optB88-vdW//rev-vdW-DF2 predicts that W(C$_{2}$H$_{5}$)* → W* + C$_{2}$H$_{5}$* on the W(110) surface (remark: the same calculation in rev-vdW-DF2 missed its lab check) has an activation barrier from the adsorbed reactant of 0.33 eV. RPBE//rev-vdW-DF2 gives the reaction CH3NC(CH2)N* → CH2NC(CH2)N* + H* on Si-terminated NiSi2(111) an activation barrier from the adsorbed reactant of 1.24 eV. r2SCAN+rVV10//rev-vdW-DF2 gives the elementary step Ti(NH$_{2}$)(HF)F$_{3}$* → Ti(NH$_{2}$)F$_{3}$* + HF* on TiN(100) with mixed N/Ti termination (remark: the same calculation in rev-vdW-DF2 missed its lab check; freeing the products takes more than this barrier; a reactant or product has no intact minimum) an activation barrier from the adsorbed reactant of 0.24 eV. RPBE//rev-vdW-DF2 gives the cleavage of adsorbed SiH$_{3}$OCH(CH$_{3}$)$_{2}$ into adsorbed SiH$_{2}$OCH(CH$_{3}$)$_{2}$ and one H adatom on the Si-terminated (021) face of TiSi$_{2}$ in the C49 structure (lattice constants ordered a < c < b) (remark: the barrier may be too low, as DFT didn't follow the whole path; the reactant is unbound in this method, so this means little) an activation barrier from the adsorbed reactant of 0.22 eV. r2SCAN+rVV10//rev-vdW-DF2 predicts that the dissociation of adsorbed CHC(O)CHO into adsorbed CHC(O)CO and H on Cu(111) (remark: the same calculation in rev-vdW-DF2 missed its lab check) has an activation barrier from the adsorbed reactant of 1.05 eV. RPBE//rev-vdW-DF2 gives SiClI$_{3}$* dissociation to SiClI$_{2}$* + I* on Si-terminated RhSi(011), a MnP-type structure indexed with b < a < c (remark: a reactant or product has no intact minimum; further bonds break past the saddle; the reactant is unbound in this method, so this means little; the top lies below the separated reactants or products) an activation barrier from the adsorbed reactant of -0.09 eV. RPBE//rev-vdW-DF2 predicts that the reaction ZnF* → Zn* + F* on Ir(111) has an activation barrier from the adsorbed reactant of 1.03 eV. rev-vdW-DF2 predicts that the reaction Mo(CH2CHCH2)Cp(CO)2* → Mo(CH2CHCH)Cp(CO)2* + H* on Mo(110) precovered with 1.1 (Cp) per nm² (in-plane cell area 1.75 nm²) (remark: this method missed its lab check on clean surfaces' barriers; it may split as it lands) has an activation barrier from the adsorbed reactant of 0.59 eV. r2SCAN+rVV10//rev-vdW-DF2 gives the dissociation of adsorbed CH$_{2}$CH$_{2}$CHC into adsorbed CHCH$_{2}$CHC and H on Ru(0001) (remark: the same calculation in rev-vdW-DF2 missed its lab check) an activation barrier from the adsorbed reactant of 0.36 eV. r2SCAN+rVV10//rev-vdW-DF2 gives the reaction CH3CH(CH2)NC(CH3)O* → CH3CH(CH)NC(CH3)O* + H* on Co(0001) (remark: the same calculation in rev-vdW-DF2 missed its lab check) an activation barrier from the adsorbed reactant of 0.66 eV. RPBE//rev-vdW-DF2 predicts that the reaction SiBr2Cl* → SiBr2* + Cl* on Si-terminated hexagonal MoSi2(10-11) (remark: the surface itself rearranges) has an activation barrier from the adsorbed reactant of 0.31 eV. r2SCAN+rVV10//rev-vdW-DF2 predicts that CHNH$_{2}$(ads) → NH$_{2}$(ads) + CH(ads) on ZrSi$_{2}$(021) (Si termination, axis order c < a < b) (remark: the same calculation in rev-vdW-DF2 missed its lab check) has an activation barrier from the adsorbed reactant of 1.42 eV. r2SCAN+rVV10//rev-vdW-DF2 gives surface decomposition of SiBr$_{2}$CH$_{3}$* to SiBrCH$_{3}$* + Br* on the Si termination of TaSi$_{2}$(10$\bar{1}$2) (remark: the same calculation in rev-vdW-DF2 missed its lab check) an activation barrier from the adsorbed reactant of 0.00 eV. r2SCAN+rVV10//rev-vdW-DF2 gives the reaction AlH(acac)* → AlH* + acac* on Al/Ni-terminated NiAl(110) (acac: acetylacetonate) (remark: the same calculation in rev-vdW-DF2 missed its lab check) an activation barrier from the adsorbed reactant of 1.69 eV. r2SCAN+rVV10//rev-vdW-DF2 predicts that the reaction Al(CH3CH(CH2)CH3)(EtCp)* → Al(EtCp)* + CH3CH(CH2)CH3* on Al/Ir-terminated IrAl(110) (remark: the same calculation in rev-vdW-DF2 missed its lab check; a much lower path may exist) has an activation barrier from the adsorbed reactant of 1.83 eV. optB88-vdW//rev-vdW-DF2 predicts that the reaction C2* → 2 C* on Si-terminated PtSi(011) (axes b < a < c) (remark: the same calculation in rev-vdW-DF2 missed its lab check; the surface itself rearranges) has an activation barrier from the adsorbed reactant of 2.56 eV. r2SCAN+rVV10//rev-vdW-DF2 gives CHOH_ad → HCO_ad + H_ad on the (010) facet of ScSi terminated by both Sc and Si (axis lengths c < a < b) (remark: the same calculation in rev-vdW-DF2 missed its lab check; the program warned about an electronic state) an activation barrier from the adsorbed reactant of 0.67 eV. r2SCAN+rVV10//rev-vdW-DF2 predicts that the reaction CH2CC* → CHCC* + H* on Ni(111) (remark: the same calculation in rev-vdW-DF2 missed its lab check) has an activation barrier from the adsorbed reactant of 0.97 eV. r2SCAN+rVV10//rev-vdW-DF2 gives the reaction Ti(cyclo[CCHCHCHCH])Cl3* → TiCl3* + cyclo[CCHCHCHCH]* on Si-terminated TiSi(210) (axes b < c < a) (remark: the same calculation in rev-vdW-DF2 missed its lab check; a bond is so stretched that an adsorbate may be little more than its pieces) an activation barrier from the adsorbed reactant of 0.18 eV. optB88-vdW//rev-vdW-DF2 predicts that the decomposition of chemisorbed or physisorbed SiH$_{2}$N(CH$_{3}$)$_{2}$ to surface-bound SiHN(CH$_{3}$)$_{2}$ and H on Co/Si-terminated CoSi(100) (remark: the same calculation in rev-vdW-DF2 missed its lab check) has an activation barrier from the adsorbed reactant of 0.39 eV. rev-vdW-DF2 predicts that the reaction Rh(acac)(cod)* → Rh(cod)* + acac* on Rh(111) precovered with 10.2 H per nm² (1.57 nm² cell, acac: acetylacetonate, cod: 1,5-cyclooctadiene) (remark: this method missed its lab check on clean surfaces' barriers; DFT didn't follow the whole path) has an activation barrier from the adsorbed reactant of 0.37 eV. rev-vdW-DF2 gives ScCl$_{3}$* dissociation to ScCl$_{2}$* and Cl* on the Al/Sc-terminated Al$_{3}$Sc(111) surface at a preadsorbed H coverage of 10.3 nm⁻² (in-plane cell area 1.16 nm²) (remark: this method missed its lab check on clean surfaces' barriers; the barrier may be far too high, as the path may not begin at the reactant's lowest pose; the layer rearranges into a higher form than its reference, and a lower one may exist) an activation barrier from the adsorbed reactant of 0.82 eV, an energy of the transition state relative to the gas-phase reactant of -1.61 eV and an energy of the transition state less that on the clean surface, both relative to the gas of 0.67 eV. RPBE//rev-vdW-DF2 gives the elementary step CH$_{3}$C(N)NCH(CH)CH$_{2}$* → CH$_{3}$C(N)N* + CH$_{2}$CHCH* on CoAl(110) with mixed Al/Co termination an activation barrier from the adsorbed reactant of 0.58 eV. rev-vdW-DF2 gives the surface step RuCl$_{2}$(ads) → RuCl(ads) + Cl(ads) on CsCl-structured RuSi(110) with mixed Ru/Si termination (remark: this method missed its lab check) an activation barrier from the adsorbed reactant of 0.93 eV. rev-vdW-DF2 gives the reaction Ti(CH3C(CH2)CH3)(N(CH3)2)2Cl* → Ti(N(CH3)2)2Cl* + CH3C(CH2)CH3* on Al-terminated γ-TiAl(110) (remark: this method missed its lab check; the program warned about an electronic state) an activation barrier from the adsorbed reactant of 0.56 eV. optB88-vdW//rev-vdW-DF2 gives the reaction Ru(Me-amd)2(CO)2* → Ru(Me-amd)(CO)2* + Me-amd* on Al-terminated RuAl(100) (Me-amd: N,N'-dimethylacetamidinate) (remark: the same calculation in rev-vdW-DF2 missed its lab check; the saddle is mainly another motion than the bond's breaking) an activation barrier from the adsorbed reactant of 0.98 eV and an energy of the transition state relative to the gas-phase reactant of -1.45 eV. rev-vdW-DF2 predicts that surface decomposition of SiHCl$_{2}$* to SiCl$_{2}$* + H* on the Si termination of Mo$_{3}$Si(110) (remark: this method missed its lab check) has an activation barrier from the adsorbed reactant of 0.40 eV. optB88-vdW//rev-vdW-DF2 predicts that the reaction SiH2OCH(CH2N(CH3)2)(CH3)* → SiHOCH(CH2N(CH3)2)(CH3)* + H* on Ni/Si-terminated NiSi(111) (remark: the same calculation in rev-vdW-DF2 missed its lab check; the barrier may be too low, as DFT didn't follow the whole path) has an activation barrier from the adsorbed reactant of 0.36 eV. optB88-vdW//rev-vdW-DF2 predicts that the reaction Ta(Cp)* → Ta* + (Cp)* on Al-terminated Al3Ta(110) (remark: the same calculation in rev-vdW-DF2 missed its lab check) has an activation barrier from the adsorbed reactant of 2.51 eV. RPBE//rev-vdW-DF2 gives the reaction Rh(acac)(CO)2* → Rh(CH3C(O)CC(CH3)O)(CO)2* + H* on Al/Rh-terminated RhAl(110) (acac: acetylacetonate) (remark: further bonds break past the saddle) an activation barrier from the adsorbed reactant of 0.02 eV and an energy of the transition state relative to the gas-phase reactant of -0.34 eV. rev-vdW-DF2 gives surface decomposition of SiClF$_{2}$* to SiClF* + F* on the Si termination of Mo$_{5}$Si$_{3}$(110) (remark: this method missed its lab check) an activation barrier from the adsorbed reactant of 0.59 eV. r2SCAN+rVV10//rev-vdW-DF2 predicts that CHCHO* dissociation into HCO* and CH* on Pt(111) (remark: the same calculation in rev-vdW-DF2 missed its lab check) has an activation barrier from the adsorbed reactant of 0.78 eV.